compound  space group  case  method  remark  result
monoclinic HfO2  P21/c, no. 14  W_{Hf}–Sc_{Hf} center, lowest-energy structure taken separately for each charge  HSE06 hybrid DFT  the supercell may bias an open shell's anisotropy; not checked against measurements  rate of change of formation energy with (001) in-plane biaxial tensile strain at charge 0 93 meV/%; strain coefficient of the formation energy for uniaxial stress along [100], tension positive, charge state q = 0 29 meV/%
adsorbed CO2 on bare Cu(100)  -  coverage 0.99 × 10¹⁴ cm⁻², molecular state  r2SCAN+rVV10  this method missed its lab check  E_slab+ads − E_slab − E_ads,free -0.23 eV
AlN  -  Tc_{Al}, charge +1, spin 1/2, about Cs symmetry, nucleus: Al with 4 N at 1.87 to 1.92 Å, 2.97 Å from the atom with the most spin, mean of 2 alike  PBEsol on HSE06 geometries  the isotropic part lacks core polarization  isotropic hyperfine parameter a for ²⁷Al 8.24 MHz; ²⁷Al dipolar hyperfine coupling b (A∥ = a_iso + 2b) 0.96 MHz
Ti-O bond scission by aqueous HF2⁻ in Ti(OSiH3)2(OH)-OSiH3 (a model cluster for Ti silicate)  -  1 M etchant, 3 more waters treated explicitly, bond from the metal to the incoming group forms first  ωB97M-V/SMD//B3LYP-D4  this method missed its lab check; no saddle was found, so a constrained structure stands in for it; includes the metal's uptake of water; the metal may hold too few waters; forms with a further bridge, which can be much lower, were left out  relative Gibbs energy of TS4 (Ti-O bond breaking, 25 °C, separated reactants set to zero) -3.8 kJ/mol
amorphous In-Ga-Zn-O (In:Ga:Zn = 2:1:3)  -  Zn atom (bonded to 4 O at 1.90 to 2.06 Å), melt-quench model no. 4, without defects  LAK on r2SCAN geometries  such values missed their lab check; a learned potential made the glass  C_Q (e²qQ/h) of ⁶⁷Zn 11.5 MHz
Cl on O's site in amorphous In-Ga oxide (In:Ga = 1:2)  -  at an O site originally bonded to Ga at 1.87 Å, Ga at 1.88 Å, Ga at 2.04 Å  HISS  a learned potential made the glass; not checked against measurements; one site in one model  Fermi level, counted upwards from the conduction band minimum, at which the ion takes two electrons and parts into a neutral O vacancy and a distant ion (charge +1) 0.26 eV
amorphous Ga-Zn oxide (Ga:Zn = 2:1)  -  Zn atom (neighbours O at 1.91, 1.94, 1.98 and 2.15 Å; nearest metal Zn at 2.89 Å; 2.56 Å from the defect) at interstitial H (charge +1; as a hydroxyl; nearest metals Ga at 2.3 Å, Zn at 2.6 Å, Zn at 2.6 Å, Ga at 3.1 Å and Zn at 3.1 Å)  HSE06 ΔSCF on r2SCAN geometries  not checked against measurements; a learned potential made the glass; without the cell's charged background, about 0.2 eV higher per unit of positive charge  EB(Zn 2p) − ⟨EB(Zn 2p, defect-free film)⟩ 0.19 eV
regular As-As bond + N, near the Al2O3/In0.5Ga0.5As(001) interface, As-terminated  -  1.2 Å beneath the top (001) surface of In0.5Ga0.5As, As-terminated, in contact with Al2O3, interface 1  HISS  one site in one model; not checked against measurements  energy released on binding a free N atom with the Fermi level at the bottom of the In0.5Ga0.5As conduction band 3.75 eV
polar Pca2_1 Hf0.5Zr0.5O2(001) slab between the Ti faces of two TiN(111) electrodes shorted together  -  8 cation planes thick, ordered alloy, rock-salt TiN strained to fit the film, abrupt single-domain model, polarization counted from cubic fluorite, with Ta in place of all the outermost cations and 1/2 O added for each outermost cation at its top interface, polarized away from the top interface, planes counted from the interface that the polarization points away from  r2SCAN+rVV10  not checked against measurements; the film became distorted at an interface  DOS at the Fermi level in cation layer 7 0.052 per eV per cation; DOS at the Fermi level in cation layer 8 0.33 per eV per cation
HfZrO4  Pc  La on Zr's site next to W on Hf's site, an ordered alloy, in its lowest form at each charge  HSE06 hybrid DFT  not checked against measurements  (0/1+) level relative to the valence band maximum 3.20 eV; ∂(ε(+1/0) − E_VBM)/∂P -5 meV/GPa; pressure coefficient of the depth of the (+1/0) charge transition level below the conduction band edge 16 meV/GPa
amorphous In-Ga-Zn oxide (In:Ga:Zn = 1:2:1)  -  hydroxyl's H at interstitial H (charge +1)  HSE06 on r2SCAN geometries  such values missed their lab check, which had only other elements; a learned potential made the glass; some sites include a lasting rearrangement of the glass  unsigned quadrupolar coupling C_Q of the ²H nucleus, average of 32 sites 0.245 MHz; unsigned quadrupolar coupling C_Q of the ²H nucleus, lowest value among 32 sites 0.159 MHz; ²H C_Q magnitude (max. of 32 sites) 0.311 MHz; ²H C_Q magnitude std. dev. (1σ, 32 sites) 0.042 MHz; mean absolute value of C_Q(H-2) over the 8 sites where its O neighbour is bonded to 2 Ga 0.246 MHz; ²H C_Q magnitude (mean of the 5 sites on O bonded to 1 Ga and 1 Zn) 0.242 MHz
C-type (bixbyite) In2O3(111) without adsorbates  -  surface In atom (bonded to 5 O, and to F of the adsorbate; 0.8 Å below the adsorbate-free surface's top heavy atom; one of 2 alike) beside reacted HF (split into F (on In) and H (on O)), θ = 0.56 nm⁻²  PBEsol ΔSCF on r2SCAN+rVV10 geometries  its lab check passed, but had no case like this; its calibration, in a metal, may not carry over; other products may be lower  In 3d5/2 core ionization energy (relative to the vacuum level of the surface with no adsorbate, calibrated using one experimental peak) 449.50 eV
TiN(001)–amorphous Al2O3–TiN(001) junction with O added at an areal density of 5.2 nm⁻²  -  added Al atom (bonded to 6 O at 1.89 to 2.11 Å; 2.1 Å into the amorphous Al2O3 from the electrode's outer plane) at Al on N's site (2.1 Å into the amorphous Al2O3 from the electrode's outer plane) in a stack  r2SCAN ΔSCF  atoms' shifts narrowly missed their lab check; one small model of the interface; the stack has a lower, rebuilt form; includes a wider rearrangement of the stack; atoms move off their sites; the oxide's binding energies are probably too high  Fermi-level-referenced Al 2p binding energy (calibrated with one measured line) 75.55 eV
alpha-Al2O3  R-3c  C on Al's site next to a vacancy of Al, charge +3, spin 5/2, about C1 symmetry, nucleus: O with 4 Al at 1.87 to 1.98 Å, 9.23 Å from the atom with the most spin  HSE06 hybrid DFT  -  integrated p spin density inside the atomic PAW sphere 0.127 electrons
amorphous In-Ga-Zn oxide (In:Ga:Zn = 1:1:2)  -  O atom (bonded to 1 Ga and 2 Zn; 3.66 Å from the defect) at interstitial H (charge -1; as a hydroxyl; nearest metals Zn at 2.5 Å, Ga at 2.5 Å, Zn at 2.6 Å, Ga at 2.7 Å and Zn at 2.8 Å)  r2SCAN meta-GGA  not checked against measurements; a learned potential made the glass; metals trap two of the electrons, and in HSE06 such forms are almost never as stable as charge +1; includes a lasting rearrangement of the glass; without the cell's charged background, about 0.2 eV higher per unit of positive charge; with the core hole its sign may differ  initial-state oxygen 1s core-electron binding energy minus its mean value in the film without defects -0.23 eV; defect-induced initial-state shift in the O 1s binding energy of the same atom 0.04 eV
dimerized Si(100)-(2×1) with one terminal Si-I bond per dimer atom  -  etch step (*Si)2(*SiI)SiI + NH3(g) → (*Si)2(*SiI)Si(NH2) + HI(g) (NH3 replacing I), 1.18 nm² surface cell  HSE06-D3(BJ)//r2SCAN+rVV10  includes the strain of a crowded layer; its k-points omit Γ, so the gap may be too wide  calculated electronic gap of the starting thin slab model, counting surface states 1.84 eV; position of the slab's highest filled level prior to reaction, with the vacuum level set to zero -5.86 eV; LUMO level of the slab before the etch step (E_vac = 0) -4.01 eV; calculated band gap Eg of the thin slab after reaction (surface states included, any gas-phase product removed) 1.85 eV; vacuum-aligned highest occupied level of the product slab, free of gaseous products -5.75 eV; vacuum-aligned lowest unoccupied level of the product slab, free of gaseous products -3.90 eV